HfCuGe(210) surface [Pnma, orthorhombic]; r2SCAN; adsorption energy of whole CH4 in r2SCAN: -0.32 eV
Y8Sc7CrO24 [P-1, triclinic]; r2SCAN0; calculated band gap: 6.54 eV
Ni24Ge8N [Pm-3m, cubic], no spin; r2SCAN; calculated band gap: 0.00 eV
Th2NiRu(100) surface [P21/m, monoclinic]; RPBE; adsorption energy of H by RPBE: -0.64 eV; adsorption energy of S by RPBE: -2.76 eV; adsorption energy of H less that of S by RPBE: 2.12 eV